Computed values

1. silicon carbide (SiC) (No. 216), hydrogen interstitial at the C-core 90-degree Shockley partial, Burgers vector 1/6⟨112⟩, line along ⟨110⟩, glide plane (111), core structure: glide set, with the double-period reconstruction, one defect per 12.3 Å of line: r2SCAN meta-GGA (remark: this method missed its lab check in Si) E$_b$ to the dislocation (E$_b$ > 0 attractive), E$_F$ at midgap, q$_{core}$ = 0, q$_{bulk}$ = +1 1.63 eV, dislocation binding energy of the defect with charge +1, positive if attractive 1.23 eV, dislocation binding energy of the defect with charge -1, positive if attractive 1.66 eV